DFT results

According to r²SCAN, Co2NiSi6 (space group No. 164) has a ρ(300 K) for 8 nm × 8 nm wire from r2SCAN of 21.5 uOhm cm.
According to r²SCAN, K2NbSbO6 (space group No. 139) has a low-frequency dielectric constant of 40.3.
According to Boltzmann equation in PET-MAD, on a structure that the potential relaxed and DFT didn't, NaIrS2 (space group No. 166) (temperature: 300) has an off-diagonal share of the lattice thermal conductivity at room temperature in an MLIP-based BTE calculation of 1 %, a proportion of heat-carrying phonon scattering due to 4-phonon interactions at room temperature (Peierls-Boltzmann equation, machine-learning force field) of 11 % and a cutoff MFP giving half of the total lattice thermal conductivity at room temperature by the BTE with a machine-learned force field of 59.4 nm.
According to r²SCAN, Tl2ICl (space group No. 123) has an electronic contribution to the dielectric constant from r2SCAN of 5.95.
According to r²SCAN+rVV10, Pt2Pb (space group No. 139) has a volume per atom of 20.3 Å³/atom.
According to HSE, Hg4SiSe6 (space group No. 9) has a calculated direct band gap of 0.74 eV.
According to HSE, Li2SbO(PO4) (space group P4/ncc) has a calculated band gap of 5.11 eV.
According to r²SCAN+rVV10, LaCuSe2 (space group No. 14) has a total magnetic moment per atom of 0.00 Bohr magnetons per atom.